Calculations on the neutral Al_In defect (site 1 of 2) in In₂GaAlAs₄ (indium gallium aluminum arsenide) (R3m, rhombohedral) (32-atom host supercell, chemical potentials taken from the elemental phases) with LAK (remark: doubtful: it includes the strain energy of another functional's geometry) yield a defect formation energy of -0.6 eV.
Calculations on a neutral Zn vacancy in Mg4Rh5Zn (P4/mmm) (40-atom cell, from the pure elements) with DFT (PBEsol) yield a defect formation energy of 3.1 eV.
Calculations on the neutral Vac_Ga defect (site 2 of 2) in InGa₆P₇ (indium gallium phosphide) (R3, rhombohedral) (28-atom host supercell, chemical potentials taken from the elemental phases) with r²SCAN+D3(BJ)-ATM yield a defect formation energy of 4.8 eV.
With DFT (r2SCAN), we obtain for a neutral Ca-on-Pd antisite in Ca2RhPd (Fm-3m) (32-atom cell, from the pure elements) a defect formation energy of 1.4 eV.
Calculations on the neutral Vac_Te defect (site 5 of 6) in ordered Hg₀.₅Zn₀.₅Te (P1, triclinic) (24-atom host supercell, chemical potentials taken from the elemental phases) with r²SCAN+D3(BJ)-ATM yield a defect formation energy of 1.3 eV.
With r²SCAN+rVV10, we obtain for a neutral P vacancy (site 2 of 4) in Al6P4AsSb (Pm) (48-atom cell, from the pure elements) (remark: doubtful: it includes the strain energy of another functional's geometry) a defect formation energy of 4.7 eV.
Calculations on a neutral Zr vacancy (next to 12 Co and 4 Zr) in Zr3Co8Zn (Cm) (36-atom cell, from the pure elements) with r²SCAN+rVV10 (remark: doubtful: it includes the strain energy of another functional's geometry) yield a defect formation energy of 2.3 eV.
Calculations on a neutral Mg interstitial in MgCd2Zn4Te7 (R3m) (42-atom cell, from the pure elements) with SOGGA (remark: doubtful: it includes the strain energy of another functional's geometry) yield a defect formation energy of 0.8 eV.